Mo (space group Im-3m), randomly placed Ge atoms on Mo sites, 12.0 per 100 lattice sites
functional: DFT (PBEsol)
typical Ge–Ge nearest-neighbor distance: 3.05 Å
typical nearest-neighbor distance from Ge to Mo: 2.67 Å
typical Mo–Mo nearest-neighbor distance: 2.66 Å